compound & case & theory & remark & energy of mixing from WReS4 and WReSe4 as such sheets [meV/atom] \\
\hline
WReSe3S & sheet & GGA-PBEsol & doubtful: the cell and its end members may not have kept one structure & 10.01 \\